H2CuFe2As2O10 (space group P-1) by AK13 (remark: not the ground state) -> largest on-site spin moment 4.165 μB
NdZnAsO (space group P4/nmm) by DFT-r2SCAN (remark: doubtful: it includes the strain energy of another functional's geometry) -> E_form -1.89 eV per atom
SrCu2GeS4 (space group P3_221), neutral S monovacancy (site 2 of 2), pure-element reservoirs, 24-atom supercell by SevenNet-l3i5 (machine-learned potential) -> E_f 1.77 eV
YSc2Al (space group P4mm), (110) surface, 4.7 Å film by DFT-r2SCAN -> surface energy γ 1.12 J m⁻²